Computed values

We ran optB88-vdW//PBE0-D3(BJ) on the gas-phase reaction Si(CH3)3(N(CH3)2) → Si(CH2)(CH3)(N(CH3)2) + CH4 (remark: not checked against measurements) and found that its molar reaction enthalpy at 298 K is 185.5 kJ mol⁻¹.
We ran PBE0-D3(BJ) on the gas-phase reaction Al(CH3CH(CH2)CH3)2(CH3O) → Al(CH3CH(CH2)CH3)2 + CH3O (remark: not checked against measurements) and found that its molar reaction enthalpy at 298 K is 455.8 kJ mol⁻¹ and its reaction entropy change, ΔS_r, at 298 K and 1 bar is 166 J/(mol K).